Simulation summary

1. PtCu in P6₃/mmc: SOGGA DOS within ~0.4 eV of E_F 0.527 states/eV per atom